First-principles data

PBE0-D3(BJ)//ωB97X-D3(BJ) run on gas-phase dissociative ionization e⁻ + Si(iBu)F2 → Si(iBu)F⁺ + F + 2 e⁻ (remark: not checked against measurements) finished: thermochemical threshold at 0 K = 13.16 eV
PBE0-D3(BJ)//ωB97X-D3(BJ) run on the gas-phase dissociative electron attachment e⁻ + SiO(OH) → SiO + OH⁻ (remark: not checked against measurements) finished: thermochemical threshold at 0 K = 1.13 eV
PBE0-D3(BJ)//ωB97X-D3(BJ) run on dissociative attachment process e + TeBr(NH₂) → Br + Te(NH₂)⁻ in the gas phase (remark: not checked against measurements) finished: thermochemical threshold at 0 K = 0.83 eV
B2GP-PLYP-D3(BJ)//ωB97X-D3(BJ) run on gas-phase dissociative electron attachment e⁻ + MgEt(NH2) → MgEt + NH2⁻ (remark: not checked against measurements) finished: thermochemical threshold at 0 K = 2.88 eV
PBE0-D3(BJ)//ωB97X-D3(BJ) run on reaction MoSCl₄(g) + e⁻ → MoCl₄⁺(g) + S(g) + 2e⁻ (remark: not checked against measurements) finished: thermochemical threshold at 0 K = 11.51 eV
r2SCAN-D4//ωB97X-D3(BJ) run on gas-phase dissociative electron attachment e⁻ + GaMe2(NEt2) → GaMe2⁻ + NEt2 (remark: not checked against measurements) finished: thermochemical threshold at 0 K = 2.25 eV
ωB97M-V//ωB97X-D3(BJ) run on the gas-phase dissociative electron attachment e⁻ + TiMeF3 → TiF3⁻ + CH3 (remark: not checked against measurements) finished: thermochemical threshold at 0 K = 1.31 eV
ωB97M-V//ωB97X-D3(BJ) run on the gas-phase dissociative ionization e⁻ + CH2FCH2 → C2H3F⁺ + H + 2 e⁻, parent molecule: 2-fluoroethyl radical (remark: not checked against measurements) finished: thermochemical threshold at 0 K = 11.45 eV
CCSD(T)//ωB97X-D3(BJ) run on process CuCl(g) + e⁻ → Cu(g) + Cl⁺(g) + 2e⁻ (remark: not checked against measurements) finished: thermochemical threshold at 0 K = 16.64 eV
PBE0-D3(BJ)//ωB97X-D3(BJ) run on gas-phase EI fragmentation pathway ScHCl₂ + e⁻ → ScHCl + Cl⁺ + 2e⁻ (remark: not checked against measurements) finished: thermochemical threshold at 0 K = 18.13 eV
ωB97M-V//ωB97X-D3(BJ) run on gas-phase ion-pair formation e⁻ + BH2(NMe3) → BH2⁻ + NMe3⁺ + e⁻ (remark: not checked against measurements; a ground state's spin is unsure) finished: thermochemical threshold at 0 K = 9.11 eV
B2GP-PLYP-D3(BJ)//ωB97X-D3(BJ) run on gas-phase dissociative ionization e⁻ + Hmmp → CH3OCHC(CH3)2OH⁺ + H + 2 e⁻, parent molecule: 1-methoxy-2-methyl-2-propanol (remark: this method's mean absolute error is over its lab check's limit) finished: thermochemical threshold at 0 K = 10.27 eV
CCSD(T)//ωB97X-D3(BJ) run on EI fragmentation pathway TaBr + e⁻ → Ta⁺ + Br + 2e⁻ (gas phase) (remark: not checked against measurements; a ground state's spin is unsure; an atom's spin-orbit lowering may be too small) finished: thermochemical threshold at 0 K = 11.20 eV
PBE0-D3(BJ)//ωB97X-D3(BJ) run on gas-phase DEA reaction RuBr₂ + e⁻ → RuBr + Br⁻ (remark: not checked against measurements) finished: thermochemical threshold at 0 K = 0.12 eV
ωB97M-V//ωB97X-D3(BJ) run on gas-phase dissociative ionization e⁻ + RhCp(CO)(SMe2) → RhCp(SMe2)⁺ + CO + 2 e⁻ (remark: not checked against measurements) finished: thermochemical threshold at 0 K = 7.92 eV
r2SCAN-D4//ωB97X-D3(BJ) run on gas-phase DEA channel CF₃CH₂CHF₂ + e⁻ → CHF₂CH₂ + CF₃⁻, parent molecule: 1,1,1,3,3-pentafluoropropane (remark: not checked against measurements) finished: thermochemical threshold at 0 K = 2.37 eV
CCSD(T)//ωB97X-D3(BJ) run on Cl⁻ + CBrI⁺ ion-pair channel of gas-phase CClBrI under electron impact (remark: not checked against measurements) finished: thermochemical threshold at 0 K = 7.87 eV
ωB97M-V//ωB97X-D3(BJ) run on gas-phase dissociative ionization e⁻ + HfPh(OMe)3 → Hf(OMe)3 + Ph⁺ + 2 e⁻ (remark: not checked against measurements) finished: thermochemical threshold at 0 K = 11.98 eV
r2SCAN-D4//ωB97X-D3(BJ) run on gas-phase dissociative electron attachment e⁻ + TiCp2Cl → TiCpCl⁻ + Cp (remark: not checked against measurements; a ground state's spin is unsure) finished: thermochemical threshold at 0 K = 2.88 eV
CCSD(T)//ωB97X-D3(BJ) run on dissociative attachment process e + HNO → O + NH⁻ in the gas phase (remark: not checked against measurements) finished: thermochemical threshold at 0 K = 4.72 eV
ωB97M-V//ωB97X-D3(BJ) run on gas-phase EI fragmentation pathway CH₂OH + e⁻ → HCHO + H⁺ + 2e⁻, parent molecule: hydroxymethyl radical (remark: not checked against measurements) finished: thermochemical threshold at 0 K = 14.70 eV
r2SCAN-D4//ωB97X-D3(BJ) run on EI fragmentation pathway AlF + e⁻ → Al⁺ + F + 2e⁻ (gas phase) (remark: not checked against measurements) finished: thermochemical threshold at 0 K = 12.98 eV
PBE0-D3(BJ)//ωB97X-D3(BJ) run on gas-phase dissociative electron attachment e⁻ + Ru(allyl)Cl(CO)2 → Ru(allyl)Cl(CO)⁻ + CO (remark: not checked against measurements) finished: thermochemical threshold at 0 K = -0.42 eV
ωB97M-V//ωB97X-D3(BJ) run on gas-phase dissociative ionization e⁻ + SiF3(OiPr) → SiF3⁺ + OiPr + 2 e⁻ (remark: not checked against measurements) finished: thermochemical threshold at 0 K = 14.50 eV
B2GP-PLYP-D3(BJ)//ωB97X-D3(BJ) run on dissociative attachment process e + AlCl₂(PH₃) → Cl + AlCl(PH₃)⁻ in the gas phase (remark: not checked against measurements) finished: thermochemical threshold at 0 K = 3.28 eV
ωB97M-V//ωB97X-D3(BJ) run on gas-phase dissociative electron attachment e⁻ + SeH(iPr) → Se(iPr) + H⁻ (remark: not checked against measurements) finished: thermochemical threshold at 0 K = 2.42 eV
CCSD(T)//ωB97X-D3(BJ) run on gas-phase dissociative electron attachment e⁻ + BCl2(SMe) → BCl2⁻ + SMe (remark: not checked against measurements) finished: thermochemical threshold at 0 K = 3.00 eV
B2GP-PLYP-D3(BJ)//ωB97X-D3(BJ) run on the gas-phase ion-pair formation e⁻ + SiFClBrI → SiClBrI⁺ + F⁻ + e⁻ (remark: not checked against measurements) finished: thermochemical threshold at 0 K = 10.43 eV
ωB97M-V//ωB97X-D3(BJ) run on gas-phase dissociative electron attachment e⁻ + AlEt2Cl → AlEtCl⁻ + C2H5 (remark: not checked against measurements) finished: thermochemical threshold at 0 K = 1.73 eV
CCSD(T)//ωB97X-D3(BJ) run on the gas-phase dissociative ionization e⁻ + WCl2(NH2) → WCl2 + NH2⁺ + 2 e⁻ (remark: not checked against measurements; a ground state's spin is unsure) finished: thermochemical threshold at 0 K = 15.36 eV
PBE0-D3(BJ)//ωB97X-D3(BJ) run on gas-phase dissociative ionization e⁻ + AlMe2(O2CH) → AlMe2 + O2CH⁺ (rearranged) + 2 e⁻ (remark: not checked against measurements) finished: thermochemical threshold at 0 K = 13.40 eV
PBE0-D3(BJ)//ωB97X-D3(BJ) run on the gas-phase dissociative ionization e⁻ + MgCpBr → MgBr⁺ + Cp + 2 e⁻ (remark: not checked against measurements) finished: thermochemical threshold at 0 K = 11.17 eV